2H-GaAs(10-10) slab, 13.9 Å thick layer by PBE+D3(BJ) (remark: doubtful: it includes the strain energy of another functional's geometry) => E_surf 0.72 J/m^2 [measured: GaAs (F-43m): surface energy 0.73 J/m² (single crystal, (110) face, indentation bend fracture)]
InGaSe2 (Cm), isolated sheet, 2-layer slab by PBE+D3(BJ) => energy of cleavage 0.30 J/m^2
In3Al2GaP3As3 (Cm) by PET-OMAD-S (machine-learned potential) => volume 24.1 Å^3/atom
MgZnO2(11-20) slab (P3m1), 8.2 Å thick layer by HSE06@PBE => conduction band minimum below the vacuum level 3.44 eV
Lu4Sb3P (Pm-3m), Hf substituting for Lu (next to 6 Sb), 1 in 16 by DFT-PBEsol => calculated energy gap between occupied and unoccupied states 0.000 eV
Hf2SnGeO8 (Immm) by DFT (LDA) => CBM effective mass 0.36 m_e
Al4P3As (Amm2) by DFT-PBEsol => calculated widest gap in the density of states around EF 1.222 eV, calculated energy gap between occupied and unoccupied states 1.222 eV
PbGeO4 (Pmn2_1) by DFT (LDA) => D_calc 8.374 g/cc, average nearest-neighbor distance 1.951 angstrom, length of lattice vector a 3.117 angstrom, unit cell dimension b 9.550 angstrom, c lattice constant 4.581 angstrom, mean Ge–neighbor distance (6 nearest neighbors) 1.925 angstrom
CoNiSi4(11-20) slab (R-3m), 5.7 Å thick layer by DFT-PBEsol => work function 4.94 eV
In3Al2GaN6 (P31m), neutral missing In atom, supercell size: 36 atoms by DFT-PBEsol => cell spin magnetic moment 3 μ_B, max. atomic spin moment ms 0.455 μ_B
CuInSnO4 (Imma), neutral missing In atom, supercell size: 28 atoms by DFT-PBEsol => DOS within ~0.4 eV of EF 0.306 states/eV per atom, spin polarization around the Fermi energy -58.75 %, cell spin magnetic moment 3.072 μ_B, max. atomic spin moment ms 0.500 μ_B
PtGe2(010) slab (Pnnm), 6.2 Å thick layer by DFT-PBEsol => work function 4.64 eV
4H-NbSe2 by r2SCAN+D3(BJ) => length of lattice vector a 3.458 angstrom, c lattice constant 25.24 angstrom [measured: a = 3.44, c = 25.24 Å (4Ha)]
ullmannite (NiSbS), Pb at the Sb position, dopant: Pb, 12.5% by rSCAN => DOS within ~0.4 eV of EF 0.454 states/eV per atom
HfNbN2 (C2/m) by DFT-PBE => DOS within ~0.2 eV of EF 0.344 states/eV per atom
Tl(111) slab (Im-3m), 16.1 Å thick layer by PET-OMAD-S (machine-learned potential) => E_surf 0.40 J/m^2 [measured: Tl (phase not stated): mean surface energy 0.562 J/m² (525 to 559 K)]